Simulation summary

## PbMg₂Se₃ (#11)
DFT (LDA) results
remark: doubtful
mean electron mass: 0.22 m_e

## brownmillerite Ba₂In₂O₅
DFT-PBEsol results
mean electron mass: 0.25 m_e

## CuMn2NbO6 (R3)
DFT-PBEsol results
remark: doubtful
mean electron mass: 1.49 m_e

## alpha-WCl₆, at a pressure of 1.5 GPa
r²SCAN+rVV10 results
remark: doubtful
mean electron mass: 0.90 m_e

## KRb₂Ag₃O₆ (#12)
DFT-r2SCAN results
mean electron mass: 0.78 m_e

## C6H5I2N (P212121), +1% biaxial strain in the (010) plane
HSE06+D3(BJ) results
remark: doubtful
mean electron mass: 2.05 m_e

## CsNbO₃ (#160)
mBEEF results
mean electron mass: 1.46 m_e

## C₆H₈FNS₂ (#76)
rVV10 results
mean electron mass: 4.65 m_e

## Pb₃Ti₂SnO₉ (#8)
DFT-PBEsol results
mean electron mass: 1.34 m_e

## Tl2CaPbBr6 (Fm-3m)
DFT-HSE06 results
mean electron mass: 0.55 m_e

## Ga3Al5P7As (R3m)
TM results
mean electron mass: 0.35 m_e

## delafossite CuAlO2 (R-3m), +1% uniaxial strain along [0001]
DFT-r2SCAN results
mean electron mass: 0.70 m_e

## Si₅H₁₀N₂Te₂ (#15), at a pressure of 6 GPa
DFT-HSE06 results
mean electron mass: 0.86 m_e

## RbKCuP (P21/m)
mBJ results
mean electron mass: 0.50 m_e

## Na₂ZnSnSe₄ (#121)
revTPSS results
remark: doubtful
mean electron mass: 0.42 m_e

## MgCu2SiSe4 (I-42m)
DFT-HSE06 results
mean electron mass: 0.17 m_e

## HgF₂ (#136)
MS-B86bl results
mean electron mass: 0.38 m_e

## Ba4Au2AsP (P2/m)
DFT-PBEsol results
remark: doubtful
mean electron mass: 0.24 m_e

## ordered OsSbTe₀.₅S₀.₅ (#2), under uniaxial strain of -3.6% in the [010] direction
DFT-r2SCAN results
mean electron mass: 0.52 m_e

## CdAl₂O₄ (#11), (001) in-plane biaxial strain of -1%
DFT-PBEsol results
mean electron mass: 0.34 m_e

## Sr₆TeS₄Se (#12), at a pressure of 1.5 GPa
SCAN+rVV10 results
remark: doubtful
mean electron mass: 0.40 m_e

## CdSe (#166)
TASK results
mean electron mass: 0.17 m_e
lab value: CdSe (P63mc): electron mass = 0.13 m_e (mean value)

## ordered In₀.₁₂₅Ga₀.₃₇₅Al₀.₅N (#156), at a pressure of 12 GPa
DFT-HSE06 results
mean electron mass: 0.43 m_e

## ordered MoSSe₀.₅Te₀.₅, two-dimensional crystal, +2.4% in-plane biaxial strain
MGGAC results
mean electron mass: 0.47 m_e

## K4InBrCl4 (Cm), -2.4% biaxial strain in the (001) plane
DFT-r2SCAN results
remark: doubtful
mean electron mass: 0.62 m_e

## Cs₃H₂F (#139)
mTASK results
mean electron mass: 0.62 m_e

## MgPb₃TeS₂Se (#1), at a pressure of 0.5 GPa
DFT-PBEsol results
mean electron mass: 0.22 m_e

## C₁₄H₁₄Cl₂N₂OZn (#2), at a pressure of 2 GPa
DFT (LDA) results
remark: doubtful
mean electron mass: 6.19 m_e

## AuCl3 (P21/c)
HLE17 results
mean electron mass: 2.25 m_e

## cubic CaSiO₃ perovskite
rMGGAC results
mean electron mass: 0.38 m_e

## C50H48N6O2 (P-1)
DFT (LDA) results
remark: doubtful
mean electron mass: 1.44 m_e

## Tl₂TaSBr₅ (#107)
DFT-r2SCAN results
mean electron mass: 1.10 m_e